With DFT (r2SCAN), we obtain for Si incorporated on the Bi sublattice (Si<sub>Bi</sub>) in Aurivillius-phase strontium bismuth tantalate in #36 a distance from the Si atom to its nearest neighbour, O (charge +1) of 1.64 Å and a displacement of the Si atom from the lattice site (charge +1) of 1.80 Å.